First-principles data

Ir2ZnGe (space group Fm-3m) by SOGGA => elastic Debye temperature 259.4 K
HfZrCo2Zn (space group Imm2) by HSE12s => elastic Debye temperature 257.7 K
Al2Ge2O7 (space group C2/m) by PBEsol => elastic Debye temperature 619.0 K
Zn5SSe2Te2 (space group R3m) by PBEsol => elastic Debye temperature 259.4 K
NiRh2 (space group I4/mmm) by PBEsol => elastic Debye temperature 489.4 K
V6C3N2 (space group C2/m) by PBEsol => elastic Debye temperature 845.0 K
MgHgSn2P4 (space group I-4) by PBEsol => elastic Debye temperature 272.6 K
Ca2RhPdGa (space group Imm2) by PBEsol => elastic Debye temperature 287.8 K
MgCd2ZnTe4 (space group Pmm2) by HSE12 => elastic Debye temperature 185.6 K
NiAg3 (space group P4/mmm) by HSE06 => elastic Debye temperature 233.6 K
AlIn3O4F4 (space group P3m1) by PBEsol => elastic Debye temperature 365.0 K
ScIn2N3 (space group P-3m1) by SOGGA => elastic Debye temperature 567.0 K